Simulation summary

formula & case & method & remark & result \\
\hline
amorphous In-Ga-Zn oxide (In:Ga:Zn = 5:1:3) & O atom (bonded to 2 In and 1 Ga; 2.58 Å from the defect) at interstitial H (charge -1; as H on metal; nearest metals In at 1.8 Å, Ga at 2.0 Å, Ga at 2.6 Å, Zn at 2.8 Å and In at 3.4 Å) & DFT (r2SCAN) & not checked against measurements; a learned potential made the glass; usually not the lowest form at this charge; without the cell's charged background, about 0.2 eV higher per unit of positive charge; with the core hole its sign may differ & O 1s BE shift (initial state only) vs. mean O BE of the defect-free film -0.23 eV; O 1s binding energy shift without final-state effects, relative to the same atom in the absence of the defect -0.11 eV \\
amorphous InGaZnO4 (cooled at 3 K/ps) & O atom (bonded to 1 In, 1 Ga and 2 Zn; 3.02 Å from the defect) at interstitial H (charge -1; as H on metal; nearest metals Zn at 1.6 Å, Ga at 2.0 Å, Zn at 2.2 Å, Zn at 2.8 Å and Ga at 2.9 Å) & HSE06 on r2SCAN geometries & such values missed their lab check; a learned potential made the glass; usually not the lowest form at this charge & ¹⁷O quadrupole coupling constant (C_Q) 1.74 MHz \\
SnH3(SH)(g) dissociating to SnH3(g) and SH(g) & - & PBE0-D3(BJ)//ωB97X-D3(BJ) & not checked against measurements & dissociation energy at 0 K 3.07 eV \\
clean (111) surface of copper & methoxo(methyl)bis(methylcyclopentadienyl)hafnium adsorbed on a full inhibitor layer of acetic acid (bound by AcOH → C2H3O2* + ½ H2; 6.7 per nm²), less one molecule per cell,, 1.48 nm² cell, gas at 10 Pa & transition-state theory on r2SCAN+rVV10 & not checked against measurements; the inhibitors move aside, over an unknown barrier; with estimated vibrations & log10 θ_eq of the intact molecule at 250 °C, neglecting reactions -8.3 \\